Relaxed structures from a DFT study of a free-standing (010) film of 4 cation layers cut from polar orthorhombic (Pca21) ZrO2; polar axis c, with 2 H2O taken up on each face per 27 Å² cell

They can include metastable forms, forms that only their symmetry keeps from distorting, and reference structures, such as a clean host or a free molecule. Many lattices were held, and may come from another functional. Learned potentials proposed many of the starting structures, and made any amorphous part.

A film (8 H, 20 O and 8 Zr atoms), relaxed in r2SCAN+rVV10:
36
Lattice="5.0847 0 0 0 5.2732 0 0 0 25.7" pbc="T T F"
H 2.632 3.684 7.003
H 0.092 4.256 7.003
H 3.297 0.506 7.234
H 0.752 2.159 7.232
O 3.505 3.322 7.247
O 0.963 4.62 7.248
O 3.168 0.667 8.173
O 0.625 2.001 8.172
Zr 1.223 0.15 9.061
Zr 3.765 2.521 9.061
O 5.049 3.908 10.037
O 2.507 4.035 10.037
O 5.034 1.268 10.42
O 2.491 1.402 10.42
Zr 1.219 2.8 11.407
Zr 3.762 5.143 11.407
O 3.013 3.385 12.441
O 0.47 4.558 12.441
O 3.061 0.733 13.093
O 0.519 1.939 13.094
Zr 1.281 0.144 14.099
Zr 3.822 2.53 14.1
O 5.041 3.795 15.219
O 2.498 4.149 15.218
O 0.029 1.13 15.431
O 2.572 1.541 15.43
Zr 1.231 2.713 16.567
Zr 3.774 5.228 16.565
O 2.865 3.547 17.658
O 0.322 4.393 17.66
O 2.18 0.906 17.797
O 4.722 1.76 17.799
H 3.57 2.878 17.863
H 1.028 5.062 17.862
H 2.468 1.087 18.696
H 5.011 1.574 18.697

A film (8 H, 20 O and 8 Zr atoms), relaxed in r2SCAN+rVV10:
36
Lattice="5.0847 0 0 0 5.2732 0 0 0 25.5" pbc="T T F"
H 2.658 3.654 6.997
H 0.116 4.229 6.997
H 3.316 0.476 7.232
H 0.774 2.133 7.233
O 3.529 3.287 7.24
O 0.986 4.597 7.24
O 3.191 0.634 8.172
O 0.649 1.976 8.173
Zr 1.239 0.12 9.058
Zr 3.781 2.488 9.057
O 5.064 3.886 10.019
O 2.521 3.997 10.019
O 5.052 1.252 10.424
O 2.509 1.358 10.424
Zr 1.244 2.78 11.395
Zr 3.786 5.105 11.396
O 3.117 3.307 12.374
O 0.575 4.576 12.374
O 3.117 0.671 13.125
O 0.575 1.94 13.125
Zr 1.244 0.143 14.104
Zr 3.786 2.468 14.104
O 5.052 3.888 15.076
O 2.51 3.994 15.076
O 5.064 1.25 15.481
O 2.522 1.36 15.481
Zr 1.239 2.756 16.442
Zr 3.782 5.124 16.442
O 3.191 3.27 17.327
O 0.649 4.612 17.327
O 3.53 0.65 18.259
O 0.987 1.96 18.26
H 3.317 3.113 18.268
H 0.775 4.772 18.266
H 2.66 1.018 18.503
H 0.116 1.593 18.503

A film (8 H, 20 O and 8 Zr atoms), relaxed in r2SCAN+rVV10:
36
Lattice="5.0847 0 0 0 5.2732 0 0 0 25.7" pbc="T T F"
H 4.998 4.05 7.008
H 5.059 1.373 7.075
H 3.496 0.163 7.798
H 1.506 2.804 7.753
O 0.263 1.732 7.919
O 4.732 4.395 7.864
O 2.829 0.863 8.021
O 2.179 3.487 7.976
Zr 3.722 2.594 9.121
Zr 1.246 5.257 9.104
O 0.031 3.709 10.255
O 2.586 4.195 10.308
O 0.009 1.107 10.412
O 2.549 1.519 10.49
Zr 1.304 2.758 11.594
Zr 3.866 5.174 11.599
O 3.069 3.37 12.617
O 0.532 4.545 12.603
O 3.016 0.744 13.245
O 0.462 1.881 13.224
Zr 1.242 0.143 14.284
Zr 3.779 2.493 14.283
O 5.058 3.882 15.272
O 2.513 4.026 15.28
O 5.074 1.251 15.651
O 2.528 1.383 15.654
Zr 1.244 2.767 16.634
Zr 3.788 5.14 16.632
O 3.189 3.287 17.523
O 0.644 4.619 17.523
O 3.524 0.669 18.445
O 0.982 1.965 18.446
H 3.319 3.125 18.461
H 0.771 4.777 18.463
H 2.651 1.03 18.69
H 0.11 1.602 18.692
